| compound | symmetry | system | method | remark | maximum zone-center phonon frequency (no LO-TO splitting) [cm⁻¹] |
|---|---|---|---|---|---|
| RbVTe3 | C222_1, orthorhombic | keeping the CsVTe3 lattice | PBEsol | without LO-TO splitting | 305 |
| LaMnFeGe2 | I-4m2, tetragonal | keeping the LaMnFeSi2 lattice | r2SCAN | doubtful: a control may not isolate what it is meant to, or may not be quite as described; without LO-TO splitting | 274 |
| CuSbS | Pmn21 | - | r2SCAN | without LO-TO splitting | 307 |
| Sc2ZnAl3 | R-3m | -0.75% biaxial strain in the (0001) plane | PET-OMat-S (machine-learned potential) | without LO-TO splitting | 449 |
| GaAl3AsSb3 | P3m1, trigonal | +2.4% uniaxial deformation along [0001] | r2SCAN | without LO-TO splitting | 341 |
| NbCo3Si4 | R3, rhombohedral | - | PBEsol | without LO-TO splitting | 440 |
| gallium trichloride | P-1, triclinic | - | LDA | without LO-TO splitting | 452 |
| BaCu2As2 | P4/nmm, tetragonal | - | PBEsol | without LO-TO splitting | 197 |
| ZrVNiSi3 | Amm2, orthorhombic | - | PBEsol | without LO-TO splitting | 406 |
| Ag2HgPbS2Se2 | Fmm2, orthorhombic | - | r2SCAN | without LO-TO splitting | 261 |
| LaHfAs2 | R-3m, rhombohedral | - | MACE-MPA-0 (machine-learned potential) | without LO-TO splitting | 194 |
| VIrCo | P6_3/mmc, hexagonal | - | MACE-MPA-0 (machine-learned potential) | without LO-TO splitting | 222 |